First-principles data

| crystal | space group | system | method | remark | result | observed |
|---|---|---|---|---|---|---|
| Mn₂VS₄ (110) surface | C2/m | 9.2-Å-thick slab | SevenNet-l3i5 (machine-learned potential) | - | surface energy σ 0.3 J m-2 | - |
| K₂CdSiTe₄ | I4̄2m | - | HSE | - | calculated Eg^dir 1.944 eV | - |
| ZnGeN2 | I-42d | neutral O interstitial, 32-atom cell, from the pure elements | r²SCAN | doubtful: it includes the strain energy of another functional's geometry | formation enthalpy 2.0 eV | - |
| La2GaSi5 | Amm2 | - | PET-MAD-S 1.6 (machine-learned potential) | - | incompressibility 68 GPa | - |
| In2S3 | R-3c | Co substituting for In, 1 in 12 | HSE | - | calculated maximum gap around the Fermi energy 1.723 eV; calculated HOMO-LUMO energy gap ΔEHL 1.723 eV | undoped In2S3 (I41/amd): band gap 1.96 eV |
| titanite-type CaGe₂O₅ | C2/c | Sn(Ca), 1 of 4 replaced | HSE | - | calculated maximum gap around the Fermi energy 3.243 eV; calculated HOMO-LUMO energy gap ΔEHL 3.243 eV | - |
| BaVSn₂F₈ | P1̄ | - | vdW-DF2 | - | maximum site-projected spin moment 2.675 μ_B | - |
| PdNb2S6 | C2/m | P substituting for S (site 1 of 3), 1 in 18 | r2SCAN+D3(BJ) | - | lattice parameter a 11.82 Å; b-axis lattice constant 3.253 Å; lattice constant c 9.966 Å; average bond length at the dopant site (3 nearest neighbors) 2.490 Å; ΔV_atom/V_atom -0.385 % | - |
| BaCd | Pm-3m | (110) surface, 14.7 Å film | GGA-PBEsol | - | surface energy σ 0.5 J m-2 | - |
| Pd₃V₂S₈ | P3̄m1 | 2D sheet, 1 monolayer | HSE06+D3 | - | energy of cleavage 0.3 J m-2 | - |
| Bi2Sb2S2TeSe3 | Cm | - | rev-vdW-DF2 | - | formation energy per atom -0.3 eV per atom | - |
| anti-ThCr2Si2-type Gd₂BiO₂ (100) surface | - | 5.8-Å-thick slab | GGA-PBEsol | - | average nearest-neighbor distance ⟨dNN⟩ 2.354 Å; height difference between the highest and lowest nuclei in the film 3.974 Å; min. internuclear distance 2.133 Å | - |
| ZnIn₂S₂Se₂ | P1 | As(Se) (site 2 of 2), 1 of 10 replaced | HSE | - | calculated maximum gap around the Fermi energy 1.517 eV; calculated HOMO-LUMO energy gap ΔEHL 1.517 eV; total spin moment ms of the cell 1 μ_B; maximum site-projected spin moment 0.457 μ_B | - |
| CuInGe₂O₆ | R3 | Pb(Cu), 1 of 4 replaced | LAK | doubtful: it includes the strain energy of another functional's geometry | substitution energy E_sub 0.9 eV | - |
| Hf2V3Co | R-3m | neutral N interstitial, 24-atom cell | BEEF-vdW | - | electronic DOS in a window of about ±0.4 eV centered on the Fermi energy 1.048 states/eV per atom | - |
| Ga₆Te₃SeS₂ | Cm | 2D sheet, 2-layer stack | DFT-LDA | - | calculated energy band gap 1.3 eV | - |